Computed values

* NaHg2GaS4 in P1: optB88-vdW direction-averaged hole mass mh (harmonic mean) 0.439 m_e